DFT results

| formula | symmetry | system | theory | volume [Å³/atom] |
|---|---|---|---|---|
| MgRu2P | Cmcm | - | MACE-MPA-0 (machine-learned potential) | 14.4 |
| OsBi6O12 | R-3 | pressurized to 4 GPa | MACE-MPA-0 (machine-learned potential) | 14.9 |
| LaAg3O4 | Pm-3n | - | TM | 14.3 |
| K2NaTiOF5 | I4mm | - | HSE06 hybrid DFT | 14.7 |
| TaNb2TiCo8 | P3m1 | - | MACE-MPA-0 (machine-learned potential) | 12.7 |
| SiSn | P3m1 | biaxially strained by -2.25% in the (0001) plane | GFN1-xTB (tight binding) | 26.8 |
| Co2AgS4 | Fd-3m | - | GGA-PBEsol | 15.7 |
| Au2InBi | P4/mmm | -1.5% uniaxial strain along [100] | r2SCAN meta-GGA | 24.4 |
| Ge2Si3 | Imma | biaxially strained by +2% in the (010) plane | MACE-MPA-0 (machine-learned potential) | 22.0 |
| NbCu3 | Fm-3m | - | TM | 13.0 |
| Au8Ag3 | C2/m | - | PET-OMat-S (machine-learned potential) | 17.9 |
| Rb2H4AsPO8 | C2 | - | GGA-PBEsol | 13.6 |